Calculated properties

| formula | symmetry | functional | result |
|---|---|---|---|
| HfGeSi4N8 | Pm | r²SCAN | computed E_g^dir 3.432 eV |
| tetragonal CaPbZr2O6 | P4/mmm, No. 123 | LDA | formation enthalpy -3.16 eV/atom |